Calculated properties

compound  symmetry  case  functional  remark  result
free-standing HfO₂ slab (parent phase: polar orthorhombic Pca21, orientation: (100), cation layers: 6)  -  polar axis c, 1×2 cell, bare  r2SCAN+rVV10  not checked against measurements  average bond distance in metal layer 1 counting inward from the surface (mean of top and bottom) 2.046 angstrom; average bond distance in metal layer 2 counting inward from the surface (mean of top and bottom) 2.109 angstrom; average bond distance in metal layer 3 counting inward from the surface (mean of top and bottom) 2.122 angstrom
SiO₂(101) (α-cristobalite, single SiOH: 4.9 nm⁻²)  -  surface Si atom (bonded to 3 O, and to O of the adsorbate; 1.4 Å below the adsorbate-free surface's top heavy atom) beside the adsorbed product of the step OH* + CF3COOH → O2CCF3* + H2O, coverage 0.61 per nm²  HSE06 ΔSCF on r2SCAN+rVV10 geometries  its lab check passed, but had no case like this; the product may have lower forms  Si 2p3/2 binding energy (referenced to the vacuum level of the adsorbate-free surface, calibrated to one measured line) 109.12 eV; Si 2p3/2 core-level shift with respect to the substrate line 0.43 eV
amorphous In-Ga-Zn oxide (In:Ga:Zn = 2:3:1)  -  O atom (bonded to 2 Ga and 1 Zn; 3.98 Å from the defect) at interstitial H (charge +1; as a hydroxyl; nearest metals Ga at 2.6 Å, Zn at 2.6 Å, Ga at 2.6 Å, Ga at 2.9 Å and Ga at 3.3 Å)  r2SCAN meta-GGA  not checked against measurements; a learned potential made the glass; without the cell's charged background, about 0.2 eV higher per unit of positive charge; with the core hole its sign may differ  initial-state oxygen 1s core-electron binding energy minus its mean value in the film without defects 0.07 eV; initial-state O 1s core-level shift (CLS) from the same atom's binding energy in the pristine structure 0.30 eV
second transition state in the aqueous cleavage of the Si-C bond of Si(OH)3-C2H5 (a cluster model of a low-k film, as made or after a plasma) by F⁻  -  3 further explicit waters, etchant at 1 mol/L, associative path; at this point: Si-C breaks and H transfer  ωB97M-V/SMD//B3LYP-D4  -  WBI of the Si–C bond to the leaving group 0.24; intrinsic atomic orbital partial charge on the central silicon atom 1.91 e; leaving-carbon IAO charge -0.76 e
SiH₂N(CH₃)₂(ads) → SiHN(CH₃)₂(ads) + H(ads) on the Mo(321) surface  -  -  rev-vdW-DF2  not checked against measurements  reaction energy E_rxn, non-interacting separate adsorbates -0.54 eV
aluminium antimonide  #216  (111) nanotwin three interplanar spacings thick, both faces together  r2SCAN meta-GGA  not checked against measurements  fault energy per unit area 26.5 mJ/m²; unrelaxed fault energy 27.5 mJ/m²
SiPh(OMe)3 adsorbed on bare RuO2(110)  -  coverage 0.85 per nm², reacted: split into SiC8H11O2 (on O and Ru) and CH3O (on Ru), 1 Si-O bond opened  r2SCAN+rVV10  this method missed its lab check; the slab's magnetism is unchecked; the slab's magnetism is probably much exaggerated; other products may be lower  reactive adsorption energy from the gas (negative if exothermic) -3.58 eV
Si(110) with adsorbed H covering the rest of the surface  -  band of the symmetric Si-H stretch of SiH2 bonded to C and Si (one mode per cell) at the reacting site before the step SiH2CH3* → SiH* + CH4(g) (at two bonded surface atoms (Si-SiH2CH3 and Si-H)), 1.3 nm² cell  DFT (PBEsol)  not checked against measurements  surface-normal component of the infrared intensity per cell 3.1 km/mol
a-InGaZnO₄ obtained at a quenching rate of 270 K ps⁻¹  -  O atom (neighbours Zn at 1.92 Å (which has 4 O), Zn at 1.95 Å (4 O), Zn at 1.99 Å (4 O), Zn at 2.03 Å (4 O); 3.13 Å from the defect) at an O vacancy (charge +2; the missing O was bonded to 2 In and 2 Zn; nearest metals In at 2.2 Å, In at 2.4 Å, Zn at 2.7 Å, Zn at 2.9 Å and Zn at 3.1 Å)  HSE06 ΔSCF on r2SCAN geometries  not checked against measurements; a learned potential made the glass; without the cell's charged background, about 0.2 eV higher per unit of positive charge  O 1s BE shift vs. mean O BE of the defect-free film 0.77 eV
the gas-phase reaction Ti(nBu)(NMe2)3 → TiH(NMe2)3 + C4H8  -  C4H8: 1-butene  r2SCAN-D4//ωB97M-V  not checked against measurements  one-step enthalpy of the transition state relative to the reactants at 298 K 147.1 kJ mol⁻¹
initially bare Si0.5Ge0.5(100), with buckled dimers (p(2×2)), after adsorbing 0.8 HCl per nm²  -  reaction HCl(g) → HCl(surface, split or whole), 1.23 nm² cell  HSE06//r2SCAN+rVV10  r2SCAN+rVV10 missed its lab check on metals; one random arrangement of the alloy  mean energy change of the reaction on going from zero to this coverage -2.26 eV
H interstitial in 2:1:2 (In:Ga:Zn) amorphous In-Ga-Zn oxide  -  -  HSE06 hybrid DFT  a learned potential made the glass; not checked against measurements; the RPA puts such levels lower in energy  inter-sample SD of the (+1/-1) defect transition level from each charge state's minimum-energy site (non-hydride configurations excluded at q = -1) 0.06 eV
host Zn-O bond close to the interface of an amorphous Al₂O₃ film on amorphous InGaZn₄O₇  -  0.1 Å into the amorphous InGaZn4O7 from interface 2, total charge 0, reaction: Zn-O + H2 → Zn-H + H-O  r2SCAN+rVV10  one path at one site in one model; not checked against measurements  E_IS − E(site⁰) − E(H₂, gas) 0.49 eV; ΔE_TS vs. neutral site + H₂(g) 1.40 eV; energy change from the isolated neutral site and gaseous H₂ to the final state 0.44 eV
hydrogenated amorphous silicon carbide (a-SiC:H, 42 at.% H, Si₄₀C₄₄H₆₀ cell)  -  reaction Si-Si + H2 → Si-H + H-Si of one molecule with one Si-Si bond, at one 2.49 Å bond picked for a low product, with the attacked Si bonded to 3 C and 1 Si, and the leaving Si to 1 H, 2 C and 1 Si at angles of 96°, 107° and 119° to the bond, in the product  r2SCAN+rVV10  the glass is a bond-switching model  Bader charge on Si at the site of attack 2.68 e; partial charge (Bader) on the leaving Si 2.72 e; net atomic charge of the molecule's attacking H from Bader analysis -0.68 e; q_Bader(transferred H) -0.67 e
reaction Al(CH3CH(CH2)CH3)3I* + TiI3* → Al(CH3CH(CH2)CH3)2I* + Ti(CH3CH(CH2)CH3)I3* on Al-terminated γ-TiAl(110)  -  -  harmonic transition-state theory on RPBE//rev-vdW-DF2  may include the slab's own magnetism  log10 of the forward rate constant in s⁻¹ at 200 °C, per site at unit coverages -6.9; log10 of the forward rate constant in s⁻¹ at 300 °C, per site at unit coverages -3.6; log10 of the forward rate constant in s⁻¹ at 400 °C, per site at unit coverages -1.3; lg(k_rev/s⁻¹) at 300 °C, site-normalised, unit coverages -0.3
free-standing Hf₀.₅Zr₀.₅O₂ slab (parent phase: polar orthorhombic Pca21, orientation: (101), cation layers: 12)  -  polar axis c, Hf and Zr in alternate planes, bare  r2SCAN+rVV10  this method missed its lab check; it may have no barrier to the lower form; only metastable  deviation of the cation interplanar spacing d_7,8 from its bulk value (planes indexed from the surface with positive polarization charge) 1.3 %; deviation of the cation interplanar spacing d_8,9 from its bulk value (planes indexed from the surface with positive polarization charge) 0.4 %; deviation of the cation interplanar spacing d_9,10 from its bulk value (planes indexed from the surface with positive polarization charge) 3.1 %; deviation of the cation interplanar spacing d_10,11 from its bulk value (planes indexed from the surface with positive polarization charge) 6.5 %; deviation of the cation interplanar spacing d_11,12 from its bulk value (planes indexed from the surface with positive polarization charge) -11.8 %
α-Ga2O3  R-3c  H on O's site, charge +1, no free-carrier scattering, averaged over directions  r2SCAN + T-matrix and Boltzmann transport  this method missed its lab check on dopants that give free carriers; the defect's scattering is probably a little low  defect concentration for a 10% reduction in lattice thermal conductivity at 300 K 1.7e+20 per cm³
rutile germanium(IV) oxide  #136  Co_Ge, in its lowest form at each charge  r2SCAN meta-GGA  not checked against measurements  Ω_rel at q = 0 -1.9 Å^3
cobalt disilicide  #225  -  r2SCAN meta-GGA  not checked against measurements  bulk Sharvin conductance per unit area in the [110] direction at 300 K 0.799 ×10¹⁵ S/m²
tetragonal (P42/nmc) HfO2 with Al on 12.5% of the cation sites and Ta on 12.5% of the cation sites  -  stress-free, one quasi-random Hf24Al4Ta4O64 cell  r2SCAN+rVV10  this method missed its lab check; the tetragonal cell is distorted, and is tetragonal only on average  tr(ε^S)/3 (static, relative) 24.9; smallest principal component of the clamped static dielectric tensor 16.4; middle principal static relative permittivity at fixed strain 24.2; highest principal component of the static clamped-strain permittivity 34.0
clean (100) surface of CoO  -  ligand transfer O* + SF4 → O-SF3* + F*, which hands F to a top Co atom (originally bonded to 5 O), 1.42 nm² cell  HSE06-D3(BJ)//r2SCAN+rVV10  not checked against measurements; a higher saddle may lie on the way  transition-state energy vs. reactants at infinite separation -0.43 eV; reverse barrier 0.44 eV
gas-phase dissociative ionization e⁻ + Zr(NMe2)2(OH) → Zr(NMe2)2 + OH⁺ + 2 e⁻  -  -  r2SCAN-D4//ωB97X-D3(BJ)  not checked against measurements; a ground state's spin is unsure  thermodynamic threshold energy at 0 K 18.51 eV
the gas-phase reaction Nb(iPr)Cl4 → NbCl4 + iPr  -  -  a collision-limit estimate on CCSD(T)//PBE0-D3(BJ)  not checked against measurements  upper limit of log10 k∞ (k∞ in s⁻¹) at 200 °C 2.9; upper limit of log10 k∞ (k∞ in s⁻¹) at 300 °C 5.8; upper limit of log10 k∞ (k∞ in s⁻¹) at 400 °C 7.8
a free-standing (100) film of 6 cation layers cut from rutile (P42/mnm) TiO2  -  2×2 cell, with 1 × (O replaced by 2 F) on each face per 54 Å² cell  r2SCAN+rVV10  not checked against measurements  average M–F_2c bond length at the higher-vacuum-level surface 2.00 angstrom; average Bader charge of F bonded to 2 cations at the surface with the higher vacuum level -0.72 e; average M–O_2c bond length at the higher-vacuum-level surface 1.82 angstrom; average Bader charge of O bonded to 2 cations at the surface with the higher vacuum level -1.05 e; average M–O_3c bond length at the higher-vacuum-level surface 2.05 angstrom; average Bader charge of O bonded to 3 cations at the surface with the higher vacuum level -1.25 e